BEEF-vdW run on tetragonal Ga2AlPAs2 in I-4m2, #119, +1.6% biaxial strain in the (001) plane finished: mean atomic volume = 23.3 A^3/atom
AFQMC run on NaCdAsO4 in I-4 finished: atomization energy per atom = 3.901 eV/atom